r²SCAN run on orthorhombic PScZr in Pnma, #62 (remark: metallic, and in good metals electrons carry most of the heat) finished: K/μ = 1.80, P-wave velocity V_P = 6.47 km s⁻¹, shear sound velocity = 3.66 km s⁻¹, v_m = 4.07 km s⁻¹, Debye temperature θ_D = 460 K, minimum phonon thermal conductivity = 1.1 W m-1 K-1
r²SCAN run on tetragonal Al3Co4Fe in P4/mmm, #123 (remark: metallic, and in good metals electrons carry most of the heat) finished: K/μ = 1.50, P-wave velocity V_P = 7.30 km s⁻¹, shear sound velocity = 4.33 km s⁻¹, v_m = 4.80 km s⁻¹, Debye temperature θ_D = 635 K, minimum phonon thermal conductivity = 1.8 W m-1 K-1
r2SCAN+U run on Ba2MnO3F in P4/nmm finished: K/μ = 2.24, P-wave velocity V_P = 5.02 km s⁻¹, shear sound velocity = 2.66 km s⁻¹, v_m = 2.97 km s⁻¹, Debye temperature θ_D = 353 K, minimum phonon thermal conductivity = 0.92 W m-1 K-1
r²SCAN run on Ti9O2N4 in P-3c1 (remark: metallic, and in good metals electrons carry most of the heat) finished: K/μ = 1.67, P-wave velocity V_P = 8.97 km s⁻¹, shear sound velocity = 5.18 km s⁻¹, v_m = 5.75 km s⁻¹, Debye temperature θ_D = 767 K, minimum phonon thermal conductivity = 2.2 W m-1 K-1